{"compound": "Br2LiO4Sb3", "space_group": "Amm2", "system": "in the LiSb3O4Cl2 lattice", "method": "HSE06", "theoretical minimum direct band gap [eV]": 3.503}
{"compound": "FeW3", "space_group": "Fm-3m", "method": "SevenNet-l3i5 (machine-learned potential)", "remark": "not the ground state", "Voigt–Reuss–Hill shear modulus [GPa]": 63.22, "polycrystalline Young's modulus (Hill) [GPa]": 175.1, "elastic stiffness constant C11 [GPa]": 291.8, "elastic stiffness constant C12 [GPa]": 235.2, "elastic stiffness constant C44 [GPa]": 107.4, "Poisson's ratio (Hill)": 0.385}
{"compound": "Mg2Pb3S5", "space_group": "R-3m", "method": "MACE-MPA-0 (machine-learned potential)", "enthalpy of formation [eV per atom]": -0.83}
{"compound": "Cd3Mg2Te5", "space_group": "R3m", "method": "r2SCAN", "average volume per atom [Å^3/atom]": 34.7}
{"compound": "RhTiZr", "space_group": "P4/nmm", "method": "r2SCAN", "DOS within ~0.2 eV of E_F [states/eV per atom]": 0.641}
{"compound": "Cd2LaZn3", "space_group": "P6/mmm", "system": "in the Mg2LaZn3 lattice", "method": "M06-SX", "DOS within ~0.2 eV of E_F [states/eV per atom]": 0.263}
{"compound": "Os6AlSi", "space_group": "P4/mmm", "method": "r2SCAN", "DOS within ~0.2 eV of E_F [states/eV per atom]": 1.408}
{"compound": "lithium indium sulfide", "space_group": "P-4m2", "method": "PBEsol", "elastic stiffness constant C13 [GPa]": 32.75, "elastic stiffness constant C33 [GPa]": 48.35, "elastic stiffness constant C44 [GPa]": 21.24, "Poisson's ratio (Hill)": 0.323, "polycrystalline longitudinal sound velocity [km s⁻¹]": 4.322, "polycrystalline transverse sound velocity [km s⁻¹]": 2.210}
{"compound": "H6LuNaRu", "space_group": "F-43m", "method": "SevenNet-l3i5+D3(BJ) (machine-learned potential)", "K_0 [GPa]": 84}
{"compound": "BiS2Ti", "space_group": "P-6m2", "method": "r2SCAN", "ρ [g/cm^3]": 6.076, "avg. NN distance r_NN [Å]": 2.554, "unit-cell parameter a [Å]": 3.440, "lattice parameter c [Å]": 8.561, "average nearest-neighbor distance at the 3-coordinate S site [Å]": 2.464}
{"compound": "ethanedioic acid", "space_group": "P21/c", "system": "pressurized to 1 GPa", "method": "HSE06+D3(BJ)", "lowest Γ-point phonon frequency excluding acoustic modes (imaginary reported as negative) [1/cm]": 70.21}
{"compound": "AuBaInPt", "space_group": "R3m", "method": "SevenNet-l3i5 (machine-learned potential)", "Voigt–Reuss–Hill shear modulus [GPa]": 17.00, "polycrystalline Young's modulus (Hill) [GPa]": 46.09, "elastic stiffness constant C11 [GPa]": 93.62, "elastic stiffness constant C12 [GPa]": 58.56, "elastic stiffness constant C13 [GPa]": 30.20, "elastic stiffness constant C33 [GPa]": 69.97}
{"compound": "CFN2Y", "space_group": "Cmcm", "method": "PBEsol", "ε_s": 11.5}
{"compound": "MgIn2SnO6", "space_group": "R3", "system": "+1% uniaxial strain along [1-100], other dimensions held", "method": "r2SCAN", "avg. NN distance r_NN [Å]": 2.072, "shortest O–X distance (X in the first shell) [Å]": 2.045, "distance from O to its farthest first-shell neighbor [Å]": 2.285}
{"compound": "HZO", "space_group": "Cmmm", "method": "r2SCAN", "Voigt–Reuss–Hill shear modulus [GPa]": 105.2, "polycrystalline Young's modulus (Hill) [GPa]": 273.0, "Poisson's ratio (Hill)": 0.297, "polycrystalline longitudinal sound velocity [km s⁻¹]": 7.064, "polycrystalline transverse sound velocity [km s⁻¹]": 3.795}
{"compound": "AsPd2SiSr", "space_group": "I4mm", "system": "in the SrPd2SiP lattice", "method": "r2SCAN", "lowest Γ-point phonon frequency excluding acoustic modes (imaginary reported as negative) [1/cm]": 89.03}
{"compound": "CuInSTe", "space_group": "I212121", "method": "r2SCAN", "K_0 [GPa]": 59}
{"compound": "VNb2Mo5", "space_group": "I4/mmm", "method": "PET-OMAD-S (machine-learned potential)", "K_0 [GPa]": 221}
{"compound": "ReSe3TeZr", "space_group": "P3m1", "system": "pressurized to 4 GPa", "method": "r²SCAN+rVV10", "average volume per atom [Å^3/atom]": 22.3}
{"compound": "Al5Ta3", "space_group": "Fmm2", "method": "SCAN", "DOS within ~0.2 eV of E_F [states/eV per atom]": 0.576}
{"compound": "W2MoPd", "space_group": "P4/mmm", "method": "MS2", "remark": "doubtful: it includes the strain energy of another functional's geometry", "enthalpy of formation [eV per atom]": 0.23}
{"compound": "Bi2Ni", "space_group": "C2/m", "system": "pressurized to 1 GPa", "method": "LDA", "DOS within ~0.2 eV of E_F [states/eV per atom]": 0.465}
{"compound": "Nb5Ni", "space_group": "Cmmm", "system": "-2% biaxial strain in the (001) plane", "method": "MACE-MPA-0 (machine-learned potential)", "lowest Γ-point phonon frequency excluding acoustic modes (imaginary reported as negative) [1/cm]": 97.11}
{"compound": "SeO2", "space_group": "P42/mbc", "method": "HSE06+D3(BJ)", "enthalpy of formation [eV per atom]": -0.66, "observed": "formation enthalpy -231 kJ/mol (298 K)"}
{"compound": "I6In2LaNa", "space_group": "R3", "method": "DD-RSH-CAM", "theoretical minimum direct band gap [eV]": 4.132}
{"compound": "half-Heusler ScPtSb", "space_group": "F-43m", "method": "PBEsol", "average volume per atom [Å^3/atom]": 20.9}
{"compound": "Pd5Sn", "space_group": "C2/m", "system": "(010)-plane biaxial strain: -3%", "method": "r2SCAN", "unit-cell parameter a [Å]": 8.427, "lattice parameter b [Å]": 4.207, "lattice parameter c [Å]": 5.406, "ρ [g/cm^3]": 11.78, "avg. NN distance r_NN [Å]": 2.680, "shortest Pd–X distance (X in the first shell) [Å]": 2.673}
{"compound": "Br5MoNa2O", "space_group": "I4mm", "method": "r2SCAN", "remark": "not the ground state; doubtful: it relaxed to a cell whose proportions differ from the given one's by over 8%", "enthalpy of formation [eV per atom]": -1.39}
{"compound": "B1 strontia", "system": "(110)-plane biaxial strain: -2.4%", "method": "HSE06+BSE", "refractive index at 589 nm including excitonic effects": 2.080, "observed": "unstrained SrO (Fm-3m): refractive index 1.871 (at 589 nm)"}
{"compound": "Ag2CuZn", "space_group": "P4mm", "method": "r²SCAN+rVV10", "theoretical energy gap [eV]": 0.00}
{"compound": "Cd2Cs2SSe2", "space_group": "C2/m", "system": "in the Rb2Cd2SSe2 lattice", "method": "r2SCAN", "remark": "without LO-TO splitting", "maximum zone-center phonon frequency (no LO-TO splitting) [1/cm]": 347}
{"compound": "AuMoNbTa", "space_group": "F-43m", "method": "mBEEF", "enthalpy of formation [eV per atom]": -0.01}